Calculations on AgNiTi2 (P4mm, tetragonal) with r2SCAN yield a formation enthalpy of -0.2 eV per atom.

With MS1, we obtain for Ir2HfY (P4/mmm, tetragonal) a formation enthalpy of -0.9 eV per atom.

Calculations on KSbO2 (C2/c) with HSE06 yield a formation enthalpy of -1.5 eV per atom.

With r2SCAN, we obtain for kesterite SnZnCu2Se4 ((100) in-plane biaxial strain of -0.5%) a lowest zone-center optical phonon frequency (negative if imaginary) of 60.35 cm⁻¹.

Calculations on W5Ta (Cmmm, orthorhombic) (under uniaxial strain of -1.2% in the [001] direction) with HISS yield a DOS within ~0.2 eV of E_F of 0.212 states/eV per atom, a strain energy of 2.838 meV atom⁻¹ and an axial stress under uniaxial loading (tensile positive) of -4.787 GPa.

Calculations on InLiNa2I4 (I4/mmm, tetragonal) with SCAN yield a V/N of 35 Å3/atom.

With r2SCAN, we obtain for Ca3Nb2O8 (C2/m) a hole effective mass (harmonic mean over directions) of 1.746 m_0.

Calculations on CuCd5Pd2 (Cmmm, orthorhombic) with r2SCAN yield a DOS within ~0.2 eV of E_F of 0.299 states/eV per atom.

Calculations on SrH2CdO2Cl2 (P3m1, trigonal) with HSE06 yield a theoretical bandgap of 4.6 eV.

Calculations on WVGe2Si2 (C2/m, monoclinic) with PET-MAD-S 1.6 (machine-learned potential) yield a bulk modulus of 173 GPa.

With r2SCAN, we obtain for In2Y4O9 (Cm, monoclinic) a low-frequency dielectric constant of 20.

Calculations on Y2MgF8 (C2/m, monoclinic) with r2SCAN yield a lowest zone-center optical phonon frequency (negative if imaginary) of 113.3 cm⁻¹.